* amorphous InGaZnO4 with a low mass density of 4.75 g cm⁻³, O atom (bonded to 1 In and 2 Ga; 3.22 Å from the defect) at an O vacancy (charge +2; the missing O was bonded to 2 In and 1 Ga; nearest metals In at 1.9 Å, In at 2.5 Å, Ga at 2.7 Å, Ga at 3.4 Å and In at 3.8 Å): LAK on r²SCAN geometries (remark: such values missed their lab check; a learned potential made the glass) electric quadrupole coupling constant C_Q of the O-17 nucleus 4.99 MHz
* a-In-Ga-O (cation ratio In:Ga = 3:1), O atom (bonded to 4 In; 3.08 Å from the defect) at interstitial H (charge +1; as a hydroxyl; nearest metals In at 2.6 Å, In at 2.6 Å, Ga at 2.8 Å, In at 2.8 Å and In at 3.2 Å): r²SCAN (remark: such values missed their lab check; a learned potential made the glass; includes a lasting rearrangement of the glass) electric quadrupole coupling constant C_Q of the O-17 nucleus -2.26 MHz, quadrupolar asymmetry parameter η_Q 0.72
* amorphous In-Ga-Zn oxide (In:Ga:Zn = 2:2:1), O atom (bonded to 1 In, 1 Ga and 1 Zn; 3.51 Å from the defect) at interstitial H (charge -1; as H on metal; nearest metals In at 1.8 Å, In at 2.1 Å, Ga at 3.3 Å, Zn at 3.4 Å and In at 3.6 Å): r²SCAN (remark: such values missed their lab check; a learned potential made the glass; usually not the lowest form at this charge) electric quadrupole coupling constant C_Q of the O-17 nucleus 5.77 MHz, quadrupolar asymmetry parameter η_Q 0.12